Calculated properties

[r²SCAN] Th5Np3S8 (space group R-3m, No. 166): shear modulus G = 39.2 GPa, Young's modulus = 105 GPa, Poisson ratio (ν) = 0.34, density = 9.62 g/cm³, B = 109 GPa, universal anisotropy index A^U = 8.5